CoVGe in P6₃/mmc, (0001) in-plane biaxial strain of -0.8%
functional: rSCAN
remark: doubtful: the average over energy may be far from the value at the Fermi level itself, and can even change the other way
density of electronic states g(E) within roughly 0.2 eV on either side of the Fermi level: 0.981 states/eV per atom

wurtzite cadmium selenide, (10-10) in-plane biaxial strain of -1%
functional: PET-OMat-S (machine-learned potential)
direction-averaged lattice contribution to the thermal conductivity at room temperature: 8.272 W/m·K
lattice thermal conductivity κ⊥ (normal to c) at room temperature: 8.177 W/m·K
κL along the c axis at room temperature: 8.461 W/m·K
mean phonon thermal conductivity κph at room temperature, excluding phonon-isotope scattering: 8.466 W/m·K
experimental value: CdSe (hexagonal, P63mc): thermal conductivity 6.9 W/(m K) (single crystal, along c, undoped); unstrained CdSe (hexagonal, point group 6mm, P63mc): thermal conductivity 6.2 W/(m K) (single crystal, in the basal plane, 293 K); unstrained CdSe (wurtzite, P63mc): thermal conductivity 6.2 W/(m K) (single crystal)

Ge3Si7 in Imm2
functional: DFT-HSE06
first-shell Ge bond distance (max.): 2.433 Å

GeHf3C3Sn in Amm2
functional: DFT-PBEsol
ΔEf: 0.29 eV per atom

NiAs-type aluminum phosphide in P6₃/mmc, external pressure of 2 GPa
functional: HSE12s
remark: without LO-TO splitting
highest-frequency Γ mode without LO–TO splitting: 475 cm^-1

ZrSi₃CGe₃ in Amm2
functional: PET-OMAD-S (machine-learned potential)
average volume per atom: 16.2 Å^3/atom

LaAl₂Ca in Fm-3m
functional: DFT-HSE06
remark: without LO-TO splitting
highest-frequency Γ mode without LO–TO splitting: 224 cm^-1

Au₃Ni in P4/mmm, (001) in-plane biaxial strain of -4.5%
functional: DFT-r2SCAN
strain component in the direction normal to (001): 8.555 %